{"compound": "Hg3Zn3S5Se", "space_group": "P3m1", "method": "DFT-PBEsol", "remark": "without LO-TO splitting", "highest optical phonon frequency at Γ [cm^-1]": 328}
{"compound": "TaCa2KO5", "space_group": "Immm", "method": "CAM-B3LYP", "remark": "without LO-TO splitting", "highest optical phonon frequency at Γ [cm^-1]": 765}
{"compound": "ZnNiPdCa2", "space_group": "Imm2", "method": "DFT-HSE06", "remark": "without LO-TO splitting", "highest optical phonon frequency at Γ [cm^-1]": 203}
{"compound": "ZnNa2GeCl6", "space_group": "R3", "method": "PET-OMAD-S (machine-learned potential)", "remark": "without LO-TO splitting", "highest optical phonon frequency at Γ [cm^-1]": 339}
{"compound": "SnHgCuAuS4", "space_group": "I-4", "method": "DFT-r2SCAN", "remark": "without LO-TO splitting", "highest optical phonon frequency at Γ [cm^-1]": 326}
{"compound": "Al4Pt2Ru", "space_group": "R-3m", "system": "uniaxial [0001] strain of -2%", "method": "PET-OMAD-S (machine-learned potential)", "remark": "without LO-TO splitting", "highest optical phonon frequency at Γ [cm^-1]": 373}
{"compound": "IrMoTaTi", "space_group": "F-43m", "method": "DFT-PBEsol", "remark": "without LO-TO splitting", "highest optical phonon frequency at Γ [cm^-1]": 250}
{"compound": "ZnAgAu2", "space_group": "P4/mmm", "system": "at a pressure of 16 GPa", "method": "DFT-r2SCAN", "remark": "without LO-TO splitting", "highest optical phonon frequency at Γ [cm^-1]": 213}